Calculated properties

Mg2ZnCl6 (space group C2/m), sheet, 2 layers | PBE+D3(BJ) | conduction band minimum below the vacuum level: 3.08 eV